Computed values

We ran r2SCAN molecular dynamics on the recoil ejection of HfCl2 from the surface of rearranged form of bare monoclinic HfO2(001), then modified (O replaced by 2 Cl: 2.8 per nm²) (kick along the outward normal to the group HfCl2 as a whole with ligands that it shared with its neighbours, which has 3 Hf-O and 2 Cl-Hf bonds to the surface and whose Hf lies 2.27 Å below the highest atom, 1.06 nm² cell at 0 K, one trajectory after a recoil of 11.56 eV, the departing fragment being the kicked atoms with any ligands that hung on them, less any that have broken away) (remark: may be off, as the trajectory didn't conserve energy well) and found that its peak restoring force F_max on the ejecting fragment is 6.14 eV/Å and its rise of the departing fragment at the greatest force is 0.89 Å.